DFT results

siderite (FeCO3) (space group R-3c), +3% uniaxial strain along [1-100]; DFT (PBEsol); calculated band gap: 0.0 eV
hexagonal AlB5As6 (space group P-6m2, no. 187); PBE+D3(BJ); volume: 19 Å³/atom
MnIr3 (space group Cmcm), -1% biaxial strain in the (001) plane; PET-OMat-S (machine-learned potential); energy relative to the unstrained cell: 4.438 meV/atom; mean in-plane stress, positive in tension: -5.405 GPa
TiCoNiAl (space group P4mm); DFT (PBEsol); density of states within about 0.2 eV of the Fermi level: 0.939 states/eV per atom; mean Fermi velocity: 2.608 10⁵ m/s; largest spin moment on one atom: 0.012 μB
ZrS2 (space group Pca21), -1.5% uniaxial strain along [100]; DFT (PBEsol); electron effective mass: 0.83 m_e
cubic BaGd (space group Pm-3m, no. 221), (001) in-plane biaxial strain of -1%; SevenNet-0 (machine-learned potential); energy relative to the unstrained cell: -1.260 meV/atom; mean in-plane stress, positive in tension: 0.485 GPa
Sc3AlO6 (space group R3); SevenNet-l3i5 (machine-learned potential); lowest optical phonon at the zone centre (negative if imaginary): 199.0 cm⁻¹
rhombohedral Ca4ZnO5 (space group R-3m, no. 166); rigid-ion Morse (force field); volume: 13 Å³/atom
trigonal VCo2 (space group P-3m1, no. 164); RPBE; density of states at the Fermi level: 1.367 states/eV per atom; mean Fermi velocity: 2.606 10⁵ m/s; spin polarisation near the Fermi level: -29.81 %; largest spin moment on one atom: 0.957 μB
GeO, 2D sheet; HSE06@PBE; ionization potential: 6.3 eV
tetragonal ZrSi5N8 (space group I-4, no. 82), in the unit cell of GeSi5N8; DFT-LDA; calculated smallest direct gap: 3.525 eV
cubic Li6AsO5Cl (space group F-43m, no. 216), (001) in-plane biaxial strain of +2.25%; HSE06@PBE; calculated smallest direct gap: 5.539 eV